Computed values

Compound  System  Method  Remark  Result
amorphous In-Ga-Zn oxide (In:Ga:Zn = 1:3:2)  Ga atom (neighbours O at 1.87, 1.91, 1.94 and 1.96 Å; H at 1.82 Å; nearest metal Zn at 3.11 Å; 1.82 Å from the defect) at interstitial H (charge -1; as H on metal; nearest metals Ga at 1.8 Å, In at 2.1 Å, Ga at 2.5 Å, Zn at 2.6 Å and Ga at 2.6 Å)  LAK on r²SCAN geometries  such values missed their lab check; a learned potential made the glass; usually not the lowest form at this charge  quadrupole coupling C_Q of ⁷¹Ga 16.7 MHz; field-gradient asymmetry η 0.45
amorphous indium gallium zinc oxide with an atomic ratio of In:Ga:Zn = 1:2:1  Ga atom (bonded to 4 O; 3.70 Å from the defect) at interstitial H (charge -1; as H on metal; nearest metals Zn at 1.6 Å, Zn at 1.8 Å, Zn at 2.9 Å, In at 3.3 Å and Ga at 3.5 Å)  r²SCAN  such values missed their lab check; a learned potential made the glass; usually not the lowest form at this charge; includes a lasting rearrangement of the glass  quadrupole coupling C_Q of ⁷¹Ga -9.5 MHz; field-gradient asymmetry η 0.52
amorphous indium gallium zinc oxide with an atomic ratio of In:Ga:Zn = 1:3:6  Ga atom (bonded to 3 O; to 4 O without the defect; 1.26 Å from the defect) at an O vacancy with one H 4.0 Å away (charge -1; as H on metal; the missing O was bonded to 2 Ga and 2 Zn; the metals nearest to the vacant site are Ga at 1.3 Å, Zn at 1.8 Å, Zn at 2.0 Å, Zn at 3.1 Å and Ga at 3.6 Å)  LAK on r²SCAN geometries  such values missed their lab check; a learned potential made the glass; metals trap two of the electrons, and in HSE06 such forms are almost never as stable as charge +1; includes a lasting rearrangement of the glass  quadrupole coupling C_Q of ⁷¹Ga -32.1 MHz
a-In-Ga-O (cation ratio In:Ga = 3:1)  Ga atom (bonded to 4 O at 1.82 to 1.88 Å), quenched, defect-free, sample ID 6  HSE06 on r²SCAN geometries  such values missed their lab check; a learned potential made the glass  quadrupole coupling C_Q of ⁷¹Ga 12.2 MHz